When a surface Ge atom (bonded to 3 Ge, and to N of the adsorbate; 0.5 Å below the adsorbate-free surface's top heavy atom; one of 2 alike) beside the adsorbed product of the step Hf(NMe2)3* → Hf(NMe2)2* + NMe2* (earlier: Hf(NMe2)4 dissociates at its bond to NMe2) on bare Ge(100) p(2×2) surface with tilted dimers (coverage 0.78 per nm²) is calculated with HSE06 ΔSCF on r²SCAN+rVV10 geometries (remark: its lab check passed, but had no case like this; a 3p hole stands in for the 3d one; the product may have lower forms), the BE(Ge 3d5/2) relative to E_vac of the surface prior to adsorption (single-line experimental calibration) is 34.07 eV and the E_B(Ge 3d5/2) − E_B(substrate Ge 3d5/2) is 0.25 eV.
When a Ge atom (in Cl2Ge; bonded to 2 Cl, and to 2 O of the surface) of the adsorbed product of the step O-H* + O-GeCl3* → (O)2GeCl2* + HCl (earlier: GeCl4 binds at O-H and loses Cl as HCl) on a-SiO₂ functionalized with OH at 4.1 groups/nm² (coverage 0.69 per nm²) is calculated with r²SCAN ΔSCF on r²SCAN+rVV10 geometries (remark: its lab check passed, but had no case like this; one small patch, and a learned potential made the glass; the surface is metastable, as it has a lower form; a 3p hole stands in for the 3d one; the product may have lower forms), the BE(Ge 3d5/2) relative to E_vac of the surface prior to adsorption (single-line experimental calibration) is 38.57 eV.
When a Ge atom (in Cl3Ge; bonded to 3 Cl, and to 3 O of the surface) of reacted GeCl4 (split into Cl3Ge (on Hf and O) and Cl (on Hf)) on hydroxylated m-HfO₂(-111) slab with 2.3 singly coordinated and 2.3 bridge-bonded OH groups per nm² of surface (coverage 0.76 per nm²) is calculated with HSE06 ΔSCF on r²SCAN+rVV10 geometries (remark: its lab check passed, but had no case like this; a 3p hole stands in for the 3d one; other products may be lower), the BE(Ge 3d5/2) relative to E_vac of the surface prior to adsorption (single-line experimental calibration) is 36.99 eV.
When a surface Ge atom (bonded to 3 Si, and to C of the adsorbate; 0.6 Å below the adsorbate-free surface's top heavy atom) beside intact adsorbed CO2 on bare Si0.5Ge0.5(100), with buckled dimers (p(2×2)) (coverage 0.82 per nm²) is calculated with PBEsol ΔSCF on r²SCAN+rVV10 geometries (remark: one random arrangement of the alloy; a 3p hole stands in for the 3d one), the BE(Ge 3d5/2) relative to E_vac of the surface prior to adsorption (single-line experimental calibration) is 33.97 eV and the E_B(Ge 3d5/2) − E_B(substrate Ge 3d5/2) is 0.04 eV.